MoPd2 [I4/mmm] by SevenNet-l3i5 (machine-learned potential) -> second-order elastic constant C44 82.05 GPa, Poisson's ratio (Hill) 0.372, polycrystalline P-wave velocity 4.711 km/s, shear sound speed (polycrystalline) 2.124 km/s, ΘD (elastic) 286.6 K